Simulation summary

| compound | case | theory | remark | result |
|---|---|---|---|---|
| otherwise H-covered Si(001)-2×1, with one Sn atom just under the site | reaction Si2H6(g) → SiH3* + SiH3* (dissociative adsorption) at the two atoms of one dimer (bare Si and bare Si), 2.36 nm² cell | r2SCAN+rVV10 | - | final-state Si–Si bond length for the shorter of the two newly formed bonds 2.33 angstrom; length of the longer of the two new Si–Si bonds in the product 2.35 angstrom |
| GaN | Ga-site Fe next to interstitial N, charge -1, Cs symmetry, local vibrational mode: the 2nd highest of 3 | HSE06 at r2SCAN's lattice | may lie within the host's longitudinal optical band | harmonic frequency 773 cm⁻¹ |